Computed values

Q: What does r²SCAN+rVV10 give for NbOI2-type NbOF2 monolayer, uncharged 180° domain wall (started between two pairs of chains, two walls per 2 cells) (remark: not checked against measurements; the wall may be at a saddle, and functionals differ widely)?
A: The domain wall energy (negative if stripe domains are favored) is -1.75 meV/Å and the polar displacement ratio u_max/u0 (peak between walls over uniform layer) is 1.13.

Task: estimate the r²SCAN+rVV10 result for an uncharged 180° domain wall in the SnS-prototype PbGeSe2 monolayer with germanium and selenium above and lead and selenium below (inter-row starting position, two domain walls per 6 cells) (remark: not checked against measurements; the wall may be at a saddle, and functionals differ widely).
Answer: domain wall energy (negative if stripe domains are favored) 61.36 meV/Å and polar displacement ratio u_max/u0 (peak between walls over uniform layer) 1.05

Task: estimate the DFT (LDA) result for an uncharged 180° domain wall in an SnS-type monolayer of SnGeSe2 (Ge and Se above, Sn and Se below) (started between two rows, two walls per 10 cells) (remark: not checked against measurements; the wall may be at a saddle, and functionals differ widely).
Answer: domain wall energy (negative if stripe domains are favored) 28.51 meV/Å, domain-wall width from the steepest row-to-row gradient 7.0 Å and polar displacement ratio u_max/u0 (peak between walls over uniform layer) 0.98

Task: estimate the DFT-PBEsol result for an uncharged 180° domain wall in an SnS-type monolayer of Sn2STe (Sn and S above, Sn and Te below) (initial wall position on a row containing the top metal, 10-cell supercell holding two walls) (remark: not checked against measurements; the wall may be at a saddle, and functionals differ widely).
Answer: domain wall energy (negative if stripe domains are favored) 31.53 meV/Å, domain-wall width from the steepest row-to-row gradient 7.3 Å and polar displacement ratio u_max/u0 (peak between walls over uniform layer) 1.05